Simulation summary

1. CaN2H14B2 in Pbcn, (100) facet, top layer 2 H (out of 3 H), then H, HB (out of NH2B), NH (out of NH2B), H, H (out of 3 H) and Ca, from the bulk band edges: r2SCAN+rVV10 electron affinity 1.12 eV
2. RhBa4O6 in R-3c, (11-20) facet, top layer 2 Ba, then 2 O, from the bulk band edges: r2SCAN meta-GGA electron affinity 2.19 eV
3. Sc3SbO7 in C222_1, (001) facet, top layer 2 O, then ScSb, from the bulk band edges: r2SCAN meta-GGA electron affinity 2.65 eV
4. C8H2Mn2O6 in R-3, (02-21) facet, top layer half a layer of O, then O, half a layer of O, C, H, Mn, HO, Mn, HC, O, C, C2O2, 2 C, MnC, C, O, CO, 2 C, 2 C, CO, O, C, MnC, 2 C, C2O2, C, O, HC, Mn, HO, Mn, H, C, 2 O, O, O, 2 O and C, from the bulk band edges: HSE06 hybrid DFT electron affinity 3.67 eV
5. BaCa2(CO3)2F2 in Cmcm, (110) surface, ending in O over C, from the bulk band edges: HSE06 hybrid DFT electron affinity 0.18 eV
6. walstromite (Ca2BaSi3O9), (010) facet, top layer O (out of SiO), then BaO, Si (out of SiO) and O, from the bulk band edges: HSE06 hybrid DFT electron affinity 0.99 eV
7. PtAsP in P2_13, (210) facet, top layer P, then half a layer of Pt, As, As and As, from the bulk band edges: r2SCAN meta-GGA electron affinity 4.62 eV
8. SnGeTe2 in Pnma, (100) surface, ending in half a plane of Te over Ge, Sn, half a plane of Te, 2 Te, Sn, Ge, Ge, Sn, 2 Te and 2 Te, from the bulk band edges: r2SCAN+rVV10 electron affinity 4.53 eV
9. NaBC6H3F5 in P2_1, (100) facet, top layer HF, then F, from the bulk band edges: r2SCAN+rVV10 electron affinity 2.15 eV
10. quadruple perovskite Mn4Cu3CaO12, (310) facet, top layer O, then 2 Mn (out of Cu2Mn2) and O, from the bulk band edges: HSE06 hybrid DFT electron affinity 5.31 eV
11. β-Ni2P2O7, (11-1) facet, top layer half a layer of O, then half a layer of O and P, from the bulk band edges: r2SCAN+U electron affinity 5.55 eV
12. AgB2S4O16 in P-1, (110) surface, ending in O over half a plane of O, S (out of SO), O (out of SO), half a plane of O, O, B, S, O and O, from the bulk band edges: r2SCAN meta-GGA electron affinity 8.17 eV
13. Ca3Ge2P4 in P21/c, (10-1) surface, ending in Ge over GeP, from the bulk band edges: HSE06 hybrid DFT electron affinity 3.02 eV
14. RuGd3O7 in Cmcm, (001) facet, top layer half a layer of O, then half a layer of GdRu, half a layer of O and Gd2O3, from the bulk band edges: r2SCAN meta-GGA electron affinity 4.27 eV
15. Sr2CuTeO6 in I4/m, (001) surface, ending in half a plane of Sr over O, from the bulk band edges: r2SCAN meta-GGA electron affinity 2.23 eV
16. MoV2O8 in C2/m, (201) facet, top layer half a layer of MoO, then O, from the bulk band edges: r2SCAN meta-GGA electron affinity 6.84 eV